First-principles data

Within LDA on rescaled PBEsol geometries, the [001] step on the (110) surface of molybdenum (Im-3m, cubic) (vicinal model: unreconstructed (320), single-height steps, terrace width = 11.1 Å) (remark: such dipoles came out smaller than the few measured ones) is found to have a dipole moment per step-edge period μ<sub>step</sub> (positive for a work function decrease) of 0.240 D.

The [11-2]-oriented open step edge on the (111) face of cobalt disilicide (CaF2-type, no reconstruction, vicinal (153) with 5.6 Å wide terraces ending in a complete Si-Co-Si trilayer, step one trilayer high, 2nd-lowest-energy edge (PBEsol, mid-range μ), stoichiometric, minimum edge CN = 5 on Si) was studied in RPBE on rescaled PBEsol geometries (remark: such dipoles came out smaller than the few measured ones), where its dipole moment per step-edge period μ<sub>step</sub> (positive for a work function decrease) equals 0.227 D.

The step along [1-11] on the (110) surface of Ta (Im-3m) (unreconstructed, one layer high, from the vicinal (6 5 -1) surface with terraces 14.7 Å wide) was studied in DFT-PBEsol (remark: such dipoles came out smaller than the few measured ones), where its dipole moment per step-edge period μ<sub>step</sub> (positive for a work function decrease) equals 0.345 D.

Within DFT-PBEsol, the step along [010] on the Al-terminated (100) surface of ruthenium aluminide (Pm-3m, cubic) (unreconstructed, one layer high, from the vicinal (501) surface with terraces 14.9 Å wide, second lowest-energy edge termination in PBEsol at midway chemical potentials, whose least coordinated atom is Al with 8 neighbours, with 0.5 fewer Al atoms per period than the crystal and its terraces would have) (remark: such dipoles came out smaller than the few measured ones) is found to have a dipole moment per step-edge period μ<sub>step</sub> (positive for a work function decrease) of -0.627 D.

The close-packed B-type step (triangular microfacet) on the N-terminated (111) surface of titanium nitride (Fm-3m, cubic) (unreconstructed single-layer step, vicinal (221) surface, terrace width 8.6 Å, second most stable edge termination in PBEsol at mid-range chemical potentials, lowest-coordinated atom N (CN 2), 0.33 excess N atoms per period relative to bulk and terraces) was studied in LDA on rescaled PBEsol geometries (remark: such dipoles came out smaller than the few measured ones), where its dipole moment per step-edge period μ<sub>step</sub> (positive for a work function decrease) equals -0.163 D.

The [001] step on the (110) surface of tungsten disilicide (C11b structure, unreconstructed, one layer high, from the vicinal (210) surface with terraces 6.8 Å wide) was studied in LDA on rescaled PBEsol geometries (remark: such dipoles came out smaller than the few measured ones), where its dipole moment per step-edge period μ<sub>step</sub> (positive for a work function decrease) equals -0.474 D.

The step along [011] on the Al-terminated (100) surface of nickel monoaluminide (Pm-3m, cubic) (unreconstructed, one layer high, from the vicinal (3 -1 1) surface with terraces 6.1 Å wide, second lowest-energy edge termination in PBEsol at midway chemical potentials, whose least coordinated atom is Al with 6 neighbours, stoichiometric) was studied in LDA on rescaled PBEsol geometries (remark: rough, as it depends on the slab's thickness; such dipoles came out smaller than the few measured ones), where its dipole moment per step-edge period μ<sub>step</sub> (positive for a work function decrease) equals 0.061 D.

Within DFT-PBEsol, the A step (close-packed, with a square microfacet) on the (111) surface of NiSi2 (fluorite structure, unreconstructed, terrace ending in a whole Si-Ni-Si layer, one layer high, from the vicinal (113) surface with terraces 5.5 Å wide, lowest-energy edge termination in PBEsol at midway chemical potentials, whose least coordinated atom is Si with 5 neighbours, stoichiometric) (remark: such dipoles came out smaller than the few measured ones) is found to have a dipole moment per step-edge period μ<sub>step</sub> (positive for a work function decrease) of -0.248 D.

The [1-11] step on the (110) surface of molybdenum disilicide (C11b structure, unreconstructed, one layer high, from the vicinal (3 2 -1) surface with terraces 9.8 Å wide, third lowest-energy edge termination in PBEsol at midway chemical potentials, whose least coordinated atom is Mo with 5 neighbours, with 1 fewer Si atom per period than the crystal and its terraces would have) was studied in DFT-PBEsol (remark: such dipoles came out smaller than the few measured ones), where its dipole moment per step-edge period μ<sub>step</sub> (positive for a work function decrease) equals 0.423 D.

Within r2SCAN+rVV10 on rescaled PBEsol geometries, the type A step (close-packed edge, {100}-type riser) between (111) terraces of copper (Fm-3m, cubic) (vicinal model: unreconstructed (557), single-height steps, terrace width = 12.4 Å) (remark: such dipoles came out smaller than the few measured ones) is found to have a dipole moment per step-edge period μ<sub>step</sub> (positive for a work function decrease) of 0.136 D.

Within r2SCAN+rVV10 on rescaled PBEsol geometries, the [11-2]-oriented open step edge on the (111) face of aluminum (Fm-3m, cubic) (vicinal model: unreconstructed (465), single-height steps, terrace width = 14.2 Å) (remark: such dipoles came out smaller than the few measured ones) is found to have a dipole moment per step-edge period μ<sub>step</sub> (positive for a work function decrease) of -0.127 D.

Within r2SCAN+rVV10 on rescaled PBEsol geometries, the [1-100]-oriented open step edge on the (0001) face of ruthenium (P6<sub>3</sub>/mmc, hexagonal) (unreconstructed monolayer-high steps modeled by a (1 1 -2 14) vicinal slab with 9.4 Å terraces, mean value for the two steps that alternate) (remark: such dipoles came out smaller than the few measured ones) is found to have a dipole moment per step-edge period μ<sub>step</sub> (positive for a work function decrease) of 0.404 D.